{"formula": "hydroxylated α-cristobalite SiO2(101) with 4.9 single silanols per nm²", "case": "reaction O-WCl4* + SiH4 → O-WHCl3* + SiH3Cl (ligand swap with a co-reactant; following O-H* + WCl5 → O-WCl4* + HCl; the grafted W is bonded to one O and one OH of the surface), 1.63 nm² slab cell", "xc": "transition-state theory on HSE06-D3(BJ)//r2SCAN+rVV10 with a ωB97M-V cluster correction", "remark": "not checked against measurements", "base-10 logarithm of the rate constant (s⁻¹) at 300 °C, with the adsorbed state as the initial state": 4.6, "base-10 logarithm of the rate constant (s⁻¹) at 400 °C, with the adsorbed state as the initial state": 5.7}
{"formula": "otherwise clean Si(001)-2×1 with one Ge atom in the nearest top site of the same kind that isn't bonded to the site", "case": "reaction SiH2Cl* → SiH2* + Cl* (decomposition of an adsorbed fragment; the group's Cl moves to a surface Si atom that is three or more bonds from its site, and its Si atom bonds to a surface Si atom that is two bonds from its site) at the two atoms of one dimer (Si-SiH2Cl and Si-Cl), 2.36 nm² slab cell", "xc": "transition-state theory on rev-vdW-DF2//r2SCAN+rVV10", "remark": "r2SCAN+rVV10 missed its lab check on barriers; the path was followed in a higher electronic state", "log10 of k in 1/s for the activated step at a temperature of 400 °C": 7.2, "log10 of k in 1/s for the activated step at a temperature of 600 °C": 8.3, "log10 of k in 1/s for the activated step at a temperature of 800 °C": 9.0, "log10 of k in 1/s for the activated step at a temperature of 1000 °C": 9.5}
{"formula": "clean Si(001)-2×1", "case": "reaction P(SiH3)3(g) → P(SiH3)2* + SiH3* (dissociative adsorption; the two halves go to the two atoms of one dimer) at whichever two nearby dimer atoms give the lowest path (bare Si and bare Si), 2.36 nm² cell", "xc": "transition-state theory on rev-vdW-DF2//r2SCAN+rVV10", "remark": "r2SCAN+rVV10 missed its lab check on barriers; a lower path may exist", "base-10 logarithm of the rate constant (s⁻¹) at 400 °C, with the adsorbed state as the initial state": 10.1, "base-10 logarithm of the rate constant (s⁻¹) at 600 °C, with the adsorbed state as the initial state": 10.8, "base-10 logarithm of the rate constant (s⁻¹) at 800 °C, with the adsorbed state as the initial state": 11.2, "base-10 logarithm of the rate constant (s⁻¹) at 1000 °C, with the adsorbed state as the initial state": 11.5}